First-principles data

- amorphous In-Ga oxide (In:Ga = 1:5), O vacancy (charge +1; the missing O was bonded to 1 In and 2 Ga; nearest metals Ga at 1.6 Å, Ga at 1.7 Å, In at 2.6 Å, Ga at 3.3 Å and In at 3.7 Å): hybrid DFT (HSE06) (remark: not checked against measurements; a learned potential made the glass) energy relative to the average of the two neighboring charge states (positive if this form is never stable) 1.36 eV
- amorphous-phase ZrO2, reaction Zr-O + HCl → Zr-Cl + H-O of one molecule with one Zr-O bond, single site chosen for a low-energy TS and product: bond length 1.94 Å, Zr under attack bound to 6 O, departing O bound to 2 Zr with a bond angle of 150°: r2SCAN+rVV10 (remark: this method missed its lab check on reaction energies; a learned potential made the glass; other bonds change too; the search is unsure in glasses with a metal; the molecule falls apart with no barrier; includes a lasting rearrangement of the glass) reaction Gibbs energy at 25 °C and 1 bar partial pressure of each gas -0.13 eV, reaction Gibbs energy at 400 °C and 1 bar partial pressure of each gas 0.49 eV, reaction Gibbs energy at 900 °C and 1 bar partial pressure of each gas 1.28 eV
- porous OSG (SiCOH) with CH3/Si = 2/3 (Si27C18O45H54 cell), reaction Si-O + NH3 → Si-NH2 + H-O of one molecule with one Si-O bond, for a single site chosen for its low-energy product, bond length 1.63 Å, the Si under attack bound to 3 O and 1 C and the departing O to 2 Si at 138° to that bond: PBE0-D3(BJ) on r2SCAN+rVV10 geometries (remark: the same calculation in r2SCAN+rVV10 missed its lab check on reaction energies; the glass is a bond-switching model) energy of reaction from the separated gas molecule and glass, negative when energetically favored 0.10 eV
- (-111) facet of monoclinic HfO2 hydroxylated to 2.3 terminal and 2.3 bridging OH sites per nm², band of the torsion of OH bonded to Hf (3 modes per cell), lateral cell size 1.3 nm²: rev-vdW-DF2 (remark: not checked against measurements) infrared intensity I⊥ (per cell, field perpendicular to the surface plane) 100 km/mol